First-principles data

interstitial O near the a-HfO<sub>2</sub>/a-Al<sub>2</sub>O<sub>3</sub> interface, 1.7 Å into the amorphous Al2O3 from interface 1, bonded to 2 Al + 1 Hf at charge +2, bonded to 3 Al at charge -2 / HSE06 (remark: one site in one model; includes a wider rearrangement of the stack; its depth differs with its charge; this method missed its lab check; includes rebonding) / ΔQ = (Σ m<sub>i</sub> ΔR_i²)^½ between charge states 0 and -2: 25.0 amu^½ Å
AlN<sub>2</sub>Ti (I4<sub>1</sub>/amd), Cl at an interstitial site (Cl<sub>i</sub>), another low site, Cl takes a site of N and pushes that atom out, Cl next to 3 Al and 3 Ti and 5 N, host N displaced off the lattice sites, 0.24 Å from the nearest ideal N site / r²SCAN (remark: rough, from a coarse k-mesh) / trace of the relaxation volume tensor: 21.9 Å^3
one adsorbed manganese atom at a step with a triangular microfacet (B type) on the (0001) surface of hafnium / transition-state theory on PBEsol (remark: the same calculation in r2SCAN+rVV10 missed its lab check on barriers; functionals disagree on its spin) / k<sub>hop</sub>,down per path (T = 25 °C): 1.7e-05 s⁻¹ / k<sub>hop</sub>,down per path (T = 100 °C): 0.046 s⁻¹ / k<sub>hop</sub>,down per path (T = 250 °C): 380 s⁻¹ / k<sub>hop</sub>,down per path (T = 400 °C): 57000 s⁻¹
wurtzite zinc monoxide (P6<sub>3</sub>mc), missing Zn atom paired with a Li-on-Zn substitution (V<sub>Zn</sub>–Li<sub>Zn</sub>), charge -1, spin 1, about C1 symmetry, nucleus: Zn with 4 O at 1.90 to 2.02 Å, 3.92 Å from the atom with the most spin / PBEsol on HSE06 geometries / ⁶⁷Zn quadrupolar coupling constant C<sub>Q</sub>: 16.4 MHz / N↑ − N↓ in the atom's Voronoi cell: 0.015 electrons
aqueous reaction in which a water molecule cleaves the B-O bond of B(OH)<sub>2</sub>-OSi(OH)<sub>3</sub> (model cluster for borosilicate glass), 4 further explicit waters, in pure water, associative path / ωB97M-V/C-PCM//B3LYP-D4 (remark: this method missed its lab check) / free energy of the pre-reaction complex with respect to the isolated reactants at 25 °C: 9.2 kJ/mol / ΔG<sub>TS1</sub> relative to the sum of the isolated reactants (B–O bond making, T = 25 °C): 35.9 kJ/mol / free energy of intermediate 1 (adduct) at 25 °C with respect to the separated reactants: 34.4 kJ/mol / G<sub>rel</sub> of intermediate 2 (adduct, 25 °C, reference: reactants at infinite separation): 59.7 kJ/mol / Gibbs energy ΔG at 25 °C of the third TS referenced to the separated reactants (B–O bond rupture accompanied by 2 hydrogen transfers): 63.0 kJ/mol / G(product complex) − G(separated reactants) at 25 °C: 18.0 kJ/mol
loss of one H atom from adsorbed CH<sub>3</sub>CH<sub>2</sub>CH<sub>2</sub>CH<sub>3</sub> to the Co/Si-terminated CoSi<sub>2</sub>(110) surface, leaving CH<sub>3</sub>CH<sub>2</sub>CH<sub>2</sub>CH<sub>2</sub>* and H* / rev-vdW-DF2 (remark: this method missed its lab check) / forward activation barrier from the adsorbed reactant: 1.00 eV / transition-state energy relative to the gas-phase reactant: 0.55 eV
non-crystalline In-Ga oxide of metal composition In:Ga = 1:2, Ga atom (bonded to 4 O at 1.82 to 1.96 Å), defect-free, quenched sample 8 / HSE06 on r2SCAN geometries (remark: such values missed their lab check; a learned potential made the glass) / ⁷¹Ga NMR quadrupolar coupling parameter C_Q: 26.0 MHz
interstitial N near the a-Al<sub>2</sub>O<sub>3</sub>/a-InGaZn<sub>4</sub>O<sub>7</sub> interface, 1.7 Å into the amorphous InGaZn4O7 from interface 1, bonded to 1 Al + 2 O at charge +3, bonded to 1 O + 3 Zn at charge -1 / r²SCAN (remark: one site in one model; not converged with the cell's size; its depth differs with its charge; the same calculation in HSE06 missed its lab check) / effective correlation energy U_eff at charge state +2: 1.39 eV / effective correlation energy U_eff at charge state +1: -0.54 eV
bixbyite diindium trioxide (Ia-3), Os-on-In substitution (Os<sub>In</sub>), charge +1, spin 1, on the In site with 6 O at a mean 2.18 Å, about Ci symmetry, nucleus: In with 6 O at 2.12 to 2.22 Å, 3.83 Å from the atom with the most spin, mean of 4 alike / PBEsol on HSE06 geometries (remark: rough, as it's sensitive to the k-mesh; the isotropic part lacks core polarization) / Fermi contact hyperfine parameter a of ¹¹⁵In: 31.3 MHz / b(¹¹⁵In) (A∥ = a + 2b): 0.77 MHz
InP (F-43m), ordered alloy with Bi on 1 of 8 P sites, neutral In8P7Bi cell of symmetry F-43m, in shear on (111) along [11-2], other stresses relaxed / r²SCAN / E<sub>strain</sub> at shear strain γ = 1.4%: 0.4 meV atom⁻¹ / E<sub>strain</sub> at shear strain γ = 3.5%: 2.4 meV atom⁻¹ / E<sub>strain</sub> at shear strain γ = 7%: 9.3 meV atom⁻¹ / E<sub>strain</sub> at shear strain γ = 10.5%: 20.1 meV atom⁻¹ / E<sub>strain</sub> at shear strain γ = 14%: 34.3 meV atom⁻¹ / E<sub>strain</sub> at shear strain γ = 17.5%: 51.2 meV atom⁻¹
MnP-type NiSi with Mo substituted on Si sites at the (011) twin boundary, one solute atom per 0.66 nm² / r²SCAN (remark: not checked against measurements) / Δ(2γ_int) per solute atom in the Rice-Wang model, solute at its most stable site on either fracture surface (negative = embrittling): -0.50 eV / change in ideal work of separation per area, solute in its most stable free-surface site on either side: -0.12 J m-2 / ΔE<sub>seg</sub>,surf vs substitutional site in bulk NiSi, most stable site on either fracture surface, negative if bound: -0.51 eV
wurtzite beryllium monoxide, Li-on-Be substitution paired with a B-on-Be substitution (Li<sub>Be</sub>–B<sub>Be</sub>), in its lowest form at each charge / r²SCAN (remark: the pair may not be bound; not checked against measurements) / relaxation volume ΔV<sub>rel</sub> of the -2 charge state, Fermi energy at the valence band edge: 11.2 Å^3 / relaxation volume (charge state -2, electron reservoir at the CBM): -4.6 Å^3 / dE_f/dε_∥ ((001) biaxial strain, tension positive, charge state -2, E<sub>F</sub> = E<sub>VBM</sub>): -405 meV/% / strain derivative of the defect formation energy for uniaxial stress along [100] (tensile strain positive), charge state -2, E<sub>F</sub> at the VBM, minimum over defect orientations: -189 meV/% / upper limit over orientations of the formation energy vs. tensile strain slope, uniaxial stress along [100], charge -2, Fermi energy at the valence band edge: -91 meV/%
WC (P-6m2), interstitial Ir / r²SCAN / Ir Bader charge: -0.62 e / μ(Ir): 0 μB / trace of the relaxation volume tensor: 24.3 Å^3 / minimum Ir-C distance: 1.88 Å / minimum Ir-W distance: 2.35 Å
4H-SiC (P63mc), Sc on Si's site next to interstitial F, 4H polytype, charge -2, on the Si site with 4 C at 1.88 to 1.89 Å / r²SCAN / mean QTAIM charge q(Si) of 2 atoms 3.1 Å from the centre of the defect: 2.74 e / mean QTAIM charge q(C) of 2 atoms 3.3 Å from the centre of the defect: -2.71 e / mean QTAIM charge q(Si) of 2 atoms 3.4 Å from the centre of the defect: 2.76 e
the aqueous cleavage of the Zr-O bond of Zr(OH)3-OZr(OH)3 (a cluster model of ZrO2) by acid hydrolysis with H3O⁺, 3 further explicit waters, etchant at 1 mol/L, hydrolysis / r2SCAN-D4/SMD//B3LYP-D4 (remark: this method missed its lab check; the metal has fewer neighbors than in many solids, so may react far more easily than its film; the metal may hold too few waters; ωB97M-V's barriers on metals are below measured ones; forms with a further bridge, which can be much lower, were left out) / ΔG‡(25 °C, largest rise from reactants or any earlier minimum): 45.6 kJ/mol / log10 of the pseudo-first-order Eyring rate constant per bond in s⁻¹ at 25 °C and 1 mol/L etchant: 4.8
interstitial oxygen near the interfaces of SiO<sub>2</sub> with the two polar faces of Al<sub>0.25</sub>Ga<sub>0.75</sub>N, 5.1 Å into the Al0.25Ga0.75N from interface 2, the N face, (000-1), of Al0.25Ga0.75N against SiO2, bonded to 2 Al + 2 Ga at charge +2, bonded to 3 Al at charge -2 / HSE06 (remark: one site in one model; this method missed its lab check) / 14N isotropic hyperfine interaction at the main spin-bearing atom, charge state -1: 31.6 MHz